| Formula | Case | Functional | Remark | Result |
|---|---|---|---|---|
| SiO2(101) (α-cristobalite, single SiOH: 4.9 nm⁻²) | Si atom (in C8H11O2Si; bonded to 2 O and C, and to O of the surface) of the adsorbed product of the step O-H* + SiPh(OMe)3 → O-SiPh(OMe)2* + MeOH, surface coverage 0.61 nm⁻² | HSE06 ΔSCF on r²SCAN+rVV10 geometries | not checked against measurements; the product may have lower forms | core-level Si 2p3/2 binding-energy shift (relative to Si bonded to 3 O and C in gaseous SiPh(OMe)3) 0.76 eV |
| amorphous Al2O3 surface with OH at an areal density of 7.2 nm⁻² | Si atom (in C3H9Si; bonded to 3 C, and to O of the surface) of reacted SiMe3Cl (split into C3H9Si (on O) and Cl (with no bond to the surface)), surface coverage 0.90 nm⁻² | r²SCAN ΔSCF on r²SCAN+rVV10 geometries | not checked against measurements; one small patch, and a learned potential made the glass; the surface is metastable, as it has a lower form; other products may be lower | shift of the silicon 2p3/2 binding energy from that of silicon bonded to 3 C and one Cl in trimethylsilyl chloride vapour -1.24 eV; initial-state part of the Si 2p3/2 shift (relative to Si bonded to 3 C and Cl in gaseous SiMe3Cl) -0.64 eV; final-state (screening) part of the Si 2p3/2 shift (relative to Si bonded to 3 C and Cl in gaseous SiMe3Cl) -0.60 eV |